Calculated properties

Compound  Symmetry  Functional  ρ$_{calc}$ [g/cm³]  Formation energy ΔE$_{cp}$ relative to the most competing phases [meV/atom]
Ba$_{7}$FeTi$_{20}$O$_{36}$  Cm  r2SCAN+U  5.31  110